According to DFT (PBEsol), Hf2Ti2AlN3 (space group P-3m1) (at 8 GPa) has an a of 3.039 angstrom, a unit cell dimension c of 23.68 angstrom, a mass density of 9.152 g/cc, an avg. NN distance r_NN of 2.213 angstrom, a shortest Ti nearest-neighbour distance of 2.061 angstrom and a longest Ti bond length in the first coordination shell of 2.130 angstrom.

At the SevenNet-l3i5 (machine-learned potential) level, Co2Mg11 (space group No. 217) shows a Voigt–Reuss–Hill shear modulus of 15.92 GPa, an aggregate Young's modulus Y (VRH) of 42.82 GPa, an elastic stiffness c11 of 76.77 GPa, an elastic stiffness c12 of 30.63 GPa, an elastic stiffness c44 of 12.37 GPa and a polycrystalline Poisson's ratio ν (Hill average) of 0.345.

According to PET-OMat-S (machine-learned potential), ordered Mg0.25Cd0.5Zn0.25Te (space group No. 8) has a cell volume per atom of 34.1 A^3/atom.

According to DFT (PBE), ordered PbHf0.5Ti0.5O3 (space group No. 123) (remark: doubtful) has an average electron effective mass of 0.76 mₑ.

According to MACE-MPA-0 (machine-learned potential), BaSrFeBiSe6 (space group F-43m) has a heat of formation of -0.75 eV/atom.

According to MACE-MPA-0 (machine-learned potential), ordered Sn0.625Ge0.375 (space group No. 215) has an empirically estimated Vickers hardness of 2.048 GPa, a v_L (polycrystal) of 3.280 km s⁻¹, a polycrystalline transverse sound velocity of 1.565 km s⁻¹ and a θ_D from elastic constants of 167.9 K.

According to DFT (PBE), Ru4PtNi3 (space group P4/mmm) (remark: doubtful: it includes the strain energy of another functional's geometry) has a heat of formation of 0.15 eV/atom.

At the HSE06@PBE level, rutile MgF2 (space group No. 136) (-1.5% biaxial strain in the (001) plane) shows a calculated direct band gap of 9.208 eV. Measurements on unstrained MgF2 (P42/mnm) find a band gap of 12.2 eV.

According to DFT (PBEsol), Na5Sr2Bi3 (space group No. 139) has a cell volume per atom of 34.5 A^3/atom.

According to DFT (PBE), FeIr3Ni2 (space group P3m1) has a DOS near E_F (about ±0.2 eV) of 1.458 states/eV per atom.

At the HSE06@PBE level, InB7N8 (space group No. 35) shows a calculated direct band gap of 4.120 eV.

At the DFT-LDA level, CuIn (space group No. 156) shows a DOS near E_F (about ±0.2 eV) of 0.368 states/eV per atom and an average Fermi velocity of 8.910 10⁵ m/s.